Computed values

## one nitrogen atom introduced into the amorphous MoN structure, in one cell, at the most stable site, with nearby atoms Mo 2.08, Mo 2.10, Mo 2.10, Mo 2.19, Mo 2.26, Mo 2.34 Å away
r²SCAN results
remark: a learned potential made the glass
Bader charge of N: -1.49 e
rough partial volume of N: 3.1 Å³
largest displacement of a host atom (one of N): 0.26 Å

## hydroxyl-covered monoclinic ZrO2(-111) with a bridging OH density of 4.5 × 10¹⁴ cm⁻², surface Zr atom (bonded to 6 O, and to O of the adsorbate; 1.2 Å below the adsorbate-free surface's top heavy atom) beside intact adsorbed Hf(MeCp)2Me(OMe), coverage 0.75 per nm²
r2SCAN on r2SCAN+rVV10 geometries results
Bader charge of Zr (ground state): 2.71 e
Bader charge of Zr (with the core hole, counting its charge): 2.74 e